According to HSE06 (relaxed in HSE06), nitrogen incorporated in place of oxygen in an amorphous InGaZnO4 network quenched at 270 kelvin per picosecond (O site, defect-free cell: d(O–Ga) = 1.84 Å, d(O–Zn) = 1.98, 2.15 Å, d(O–In) = 2.20 Å) (remark: a learned potential made the glass; not checked against measurements, and a related check on crystals missed; one site in one model) has a U_eff of 0.27 eV. According to r2SCAN with semicore states, a Zn atom (bonded to 4 O at 1.91 to 2.06 Å) in amorphous In-Ga-Zn oxide (In:Ga:Zn = 2:1:2) (defect-free, quenched sample 3) (remark: such values missed their lab check; a learned potential made the glass) has a C_Q(⁶⁷Zn) of 19.8 MHz. According to ωB97M-V//ωB97X-D3(BJ), the gas-phase dissociation IrCp(thf)⁻ (in loosely held pieces) → Ir(thf)⁻ (as loosely held pieces) + Cp (thf: tetrahydrofuran) (remark: not checked against measurements; a ground state's spin is unsure) has a D(0 K) of 2.54 eV. According to r2SCAN, a Zn atom (bonded to 4 O; 3.52 Å from the defect) at interstitial H (charge -1; as H on metal; nearest metals Zn at 1.6 Å, Zn at 1.9 Å, Zn at 2.6 Å, Ga at 2.8 Å and Zn at 3.2 Å) in amorphous InGaZnO_x (In/Ga/Zn molar ratio 1/1/2) (remark: not checked against measurements; a learned potential made the glass; usually not the lowest form at this charge; without the cell's charged background, about 0.2 eV higher per unit of positive charge; with the core hole its sign may differ) has an initial-state contribution to the Zn 1s binding energy shift from the average over Zn atoms in the defect-free film of 0.25 eV and a ΔEB(Zn 1s, initial state) with respect to the same site in the defect-free cell of -0.14 eV. According to DD-PBE0 on HSE06 geometries, a Na dopant on a Ga site (NaGa) in wurtzite GaN [P63mc] (charge 0, spin 1, about Cs symmetry, nucleus: Ga with 4 N at 1.93 to 1.96 Å, 1.96 Å from the atom with the most spin, mean of 2 alike) has a nuclear quadrupole coupling constant (NQCC) of gallium-69 of 15.3 MHz and a Voronoi spin population of the atom of -0.004 electrons. According to ωB97X-D3(BJ), an intermediate of the gas-phase ligand exchange Nb(CH3O)5 + BH3 → NbH(CH3O)4 + BH2OCH3 (singlet, with both the old and the new bonds) has a ΔS with respect to the free reactants at 298 K and 1 bar of -171.3 J/(mol K), an additional inter-reactant Nb–B bond distance of 2.63 angstrom, a Mayer bond order of the additional Nb–B bond between the two reactants of 0.21 and a Hirshfeld partial charge summed over the first reactant's atoms of 0.27 e. At the B2GP-PLYP-D3(BJ)//ωB97X-D3(BJ) level, the GaF(OH)⁺ + OH + 2e⁻ channel in electron ionization of gas-phase GaF(OH)2 (remark: not checked against measurements) shows a thermodynamic threshold energy at 0 K of 12.76 eV. According to RPBE, the Σ13(431) symmetric tilt grain boundary about the [-111] axis in fcc iridium (remark: not checked against measurements) has a work of separation of the interface of 3.54 J/m². At the CCSD(T)//ωB97X-D3(BJ) level, the gas-phase dissociative ionization e⁻ + AlH2Ph → AlH2 + Ph⁺ + 2 e⁻ (remark: not checked against measurements) shows a thermodynamic threshold energy at 0 K of 12.25 eV. According to optB88-vdW//r2SCAN+rVV10, MoCl5 adsorbed on a full inhibitor layer of trimethoxy(propyl)silane (bound by Si(nPr)(OMe)3 → SiC6H15O3* + ½ H2; 1.9 per nm²), less one molecule per cell, on clean ruthenium (0001) surface (A = 1.57 nm² per cell) (remark: not checked against measurements) has an adsorption energy of the intact molecule, negative when bound of -5.41 eV. According to LC-ωPBE-D3(BJ)/SMD//B3LYP-D4, the aq. reaction producing H2O + GeH3(OGeH3) from H2O2 + GeH3(GeH3) (1 M undissociated species in pure water, implicit solvent only) (remark: checked against only a few measurements) has a ΔrG(25 °C) of -344.6 kJ/mol. According to r2SCAN, trigonal SiO2 [P3121] (trigonal α-quartz lattice, stretched along [2-1-10], other strains unconstrained) (remark: past the first instability in r2SCAN) has a transverse strain perpendicular to the loading direction and to [01-10] at 35% tensile strain of -14.0 % and a transverse strain perpendicular to the loading direction and to [01-10] at 36.2% tensile strain of -14.5 %. At the a mean-field microkinetic model on rev-vdW-DF2 (worse than guessing on published processes) level, thermal ALD of CoSi on Co/Si-terminated CoSi(100) using Co(CO)3(NO) and then SiH3CH3 (doses: 10 Pa for 2 s then 100 Pa for 10 s, with 5 s purges) (remark: this model missed its lab check; growth from the precursor alone may be false; the model has no sink for the precursor's carbon, so any that stays limits growth; saturation is unsure, as dense layers rebuild the surface; no growth of CoSi, with solid Si3N4 favoured; that may be false, as this functional puts deposition too far uphill; not yet steady) shows a net growth per cycle (GPC) of Co at 100 °C of 0.039 atoms/nm² and a net growth per cycle (GPC) of Si at 100 °C of 0.079 atoms/nm². At the LDA on r2SCAN+rVV10 geometries level, the short-circuited Au(111)/Pca2_1-Hf0.5Zr0.5O2(001)/Au(111) heterostructure (tFE = 8 cation layers, ordered alloy, Au (FCC) strained to match the FE, single domain, abrupt metal/FE interfaces, P = 0 for cubic fluorite) (remark: the same calculation in HSE06 missed its lab check; an electrode reconstructed) shows a Schottky barrier for electrons ΦBn (P away from the contact) of 2.55 eV, a Schottky barrier for electrons ΦBn (P toward the contact) of 2.48 eV, a p-type Schottky barrier with polarisation pointing away from the interface of 1.51 eV and an EF − EV at the interface that the polarisation points towards of 1.57 eV. At the r2SCAN+rVV10 level, a 3-atom Mo cluster on TiN(111), with a full layer of O in the places of the next N, and H on one O in three (most stable configuration found, no reaction with the surface) (remark: this method missed its lab check; rests on an intact structure that is metastable against reacting with the surface; an idealized termination) shows a binding energy per atom relative to isolated adatoms (positive = bound) of 1.23 eV, a detachment energy of one atom to an isolated adatom of 1.57 eV, an excess energy per atom relative to the bulk metal of 3.50 eV and a mean adsorption energy per atom relative to free atoms (positive = exothermic) of 2.49 eV. According to ωB97M-V//ωB97X-D3(BJ), the gas-phase dissociation ZrCpH⁻ → ZrCp + H⁻ (remark: not checked against measurements; a ground state's spin is unsure) has a D(0 K) of 2.94 eV. At the RPBE//r2SCAN+rVV10 level, the reaction BH2* + H* → BH* + H2(g) (elimination from an adsorbed fragment; the group's H leaves with the other site's H) at two neighbouring rebonded atoms at a step's foot (Si-BH2 and Si-H) on otherwise H-covered Si(001)-(2×1) with SB steps (rebonded) (A = 4.73 nm² per surface cell) (remark: not checked against measurements; a state with two lone dangling bonds may have a lower, spin-polarized form; other bonds change too; the initial surface has a lower form; the path's product lies well above the lowest; the surface rearranged as it relaxed) shows a reaction energy ΔEr to the isolated products of 1.59 eV. At the scalar-relativistic r2SCAN level, an isolated pair of neutral Fe and Sb atoms (lowest electronic state found, spin-unrestricted) shows a spin-squared expectation value ⟨S²⟩ at 2.2 Å of 8.87. At the r2SCAN+rVV10 level, RuO4 on fluorinated m-HfO2(001) (7.6 bridging F/nm²) (coverage 0.95 × 10¹⁴ cm⁻², molecular state) (remark: one of several forms of this termination; the surface is metastable, as it has a lower form) shows an adsorbate net charge from Bader analysis of -0.01 e and a vacuum-level change caused by the adsorbate of -0.48 eV. At the harmonic transition-state theory on rev-vdW-DF2 level, the reaction Cu(acac)2* → Cu(acac)* + acac* on Al-terminated θ-CuAl2(001) precovered with 21.9 Cu per nm² (1.83 nm² cell, acac: acetylacetonate) (remark: this method missed its lab check on clean surfaces' barriers; the barrier may be far too high, as the path may not begin at the reactant's lowest pose; the surface itself rearranges; counts from the reactant's rearranged layer; the layer is metastable; may be too fast, as any rise to the separated fragments isn't counted) shows a reactive sticking coefficient at 300 °C (log10) of 0.0. At the r2SCAN + SOC level, cubic BiAuCa [F-43m] (after r2SCAN structural relaxation) (remark: without dispersion, so weakly bound layers or chains may lie too far apart) shows a ρ₀ × λ, isotropic constant electron mean free path of 88.8 ×10⁻¹⁶ Ω m². According to LDA on rescaled PBEsol geometries, the (322) surface of cubic Mo [Im-3m] (non-reconstructed, misoriented from the (211) plane) (remark: not checked against measurements) has a WF of 4.27 eV. Measurements on Mo (Im-3m) find a work function of 4.5 eV (polycrystal, Kelvin probe). At the PBEsol level, the rutile modification of TiO2 ((110) film strained 25% of the way to the lattice of SnO2, space group Ima2, the ideal rutile cell's axes a ≤ b, single domain at 0 K and fixed strain) (remark: the same calculation in r2SCAN+rVV10 missed its lab check; functionals disagree on whether it's polar; the cell is polar, so this may be a frozen ferroelectric's response; undoped rutile TiO2 comes out much too soft) shows a directionally averaged static relative permittivity εr of 368, a static εr perpendicular to the film surface of 123, a static dielectric constant ε0 in the a direction of 184, a static permittivity in the b direction of 184 and an εc(0) of 740. According to r2SCAN, an O atom (bonded to 3 In and 1 Ga; to 2 In and 1 Ga without the defect; 2.39 Å from the defect) at an O vacancy holding two H (charge 0; as two H on metals; the missing O was bonded to 2 In and 2 Ga; nearest metals Ga at 2.1 Å, In at 2.1 Å, Ga at 2.2 Å, In at 2.5 Å and Ga at 3.3 Å) in amorphous In-Ga oxide (In:Ga = 3:1) (remark: not checked against measurements; a learned potential made the glass; with the core hole its sign may differ) has an initial-state contribution to the O 1s binding energy shift from the average over O atoms in the defect-free film of -0.25 eV and a ΔEB(O 1s, initial state) with respect to the same site in the defect-free cell of -0.08 eV. According to RPBE, Mo on Nb's site next to a vacancy of Nb in Nb [Im-3m] (in the lowest form on its migration path) (remark: a rival form or path lies close; the same calculation in PBEsol missed its lab check) has an Ω_rel of -10.6 Å3. At the r2SCAN level, In2O3 (Ia-3) doped on In sites at an atomic ratio Sn/(Sn + In) = 6.25% (1.9×10²¹ cm⁻³) (neutral dopants periodically arranged on sites of symmetry -3 with 6-fold oxygen coordination, undoped lattice constants from r2SCAN, SOC omitted) (remark: not checked against measurements; another form is close in energy, and other methods may prefer it) shows a free-electron density normalized to the dopant density (n/N_dop) of 1. According to rev-vdW-DF2, the band of the C-Si stretch of SiH3 bonded to C (mixed with the motion of the slab's own bonds; one mode per cell) at the reacting site after the step SiH4(g) → SiH3* + H* (at two bonded surface atoms (bare Si and bare C)) on H-terminated 4H-SiC(11-20) (apart from the reaction site) (in-plane cell area of 1.1 nm²) (remark: not checked against measurements; the product may have lower forms) has an out-of-plane IR intensity per cell of 11 km/mol. At the transition-state theory on r2SCAN-D4//PBE0-D3(BJ) level, the gas-phase reaction Sb(OiPr)3 + NH3 → Sb(NH2)(OiPr)2 + iPrOH (remark: not checked against measurements; the barrier from the reactants' complex may be much higher) shows a log10 of the rate per molecule in s⁻¹ at a co-reactant partial pressure of 100 Pa and 200 °C of -3.1, a log10 of the rate per molecule in s⁻¹ at a co-reactant partial pressure of 100 Pa and 300 °C of -2.2 and a log10 of the rate per molecule in s⁻¹ at a co-reactant partial pressure of 100 Pa and 400 °C of -1.6. According to RPBE, a Si dangling bond backed by two C and one N near the nitrided SiO₂/4H-SiC(11-20) interface (0.6 Å into the 4H-SiC from interface 1, total charge 0, reaction: Si• + H2 → Si-H + H) (remark: one path at one site in one model; a doubtful saddle; no saddle lies above both ends; the same calculation in HSE06 missed its lab check) has an Ea,fwd of 0.67 eV and a reverse barrier of 0.00 eV. According to r2SCAN, Cu on Ga's site in CuAu-ordered GaAlAs2 [P-4m2] (an ordered alloy) has a copper Bader net charge at a total defect charge of -1 of 0.28 e and a copper Bader net charge at a total defect charge of -2 of 0.22 e. At the rev-vdW-DF2//r2SCAN+rVV10 level, the reaction Hf(NMe2)4 → C8H23HfN4* + H* (by C-H scission; Hf(NMe2)4 = tetrakis(dimethylamido)hafnium) at a full inhibitor layer of 3-hexyne (bound by hexyne → C6H9* + ½ H2; 3.0 per nm²), less one molecule per cell, on clean platinum (111) surface (A = 1.67 nm² per cell) (remark: not checked against measurements) shows a transition-state level, with the zero of energy at the separated reactants of -0.36 eV, an activation energy from the adsorbed state of 0.54 eV, a ΔE‡ shift of the TS level by the inhibitor (inhibited − uninhibited, best site on each) of 2.41 eV and a ΔE_rxn (separated reactants → adsorbed products) of -0.81 eV. According to PBE0-D3(BJ)//ωB97X-D3(BJ), the gas-phase dissociative ionization e⁻ + SiMe3(OtBu) → SiMe2(OtBu) + CH3⁺ + 2 e⁻ (remark: not checked against measurements) has a thermodynamic threshold energy at 0 K of 13.78 eV.